DFT results

DFT-PBEsol predicts that cubic ZrO2 (Fm-3m) has a mh* (harmonic average over directions) of 0.698 m0. DFT-PBEsol predicts that GaAl (R-3m) (+1.5% biaxial strain in the (10-10) plane) has a mean atomic volume of 16.9 Å³ per atom.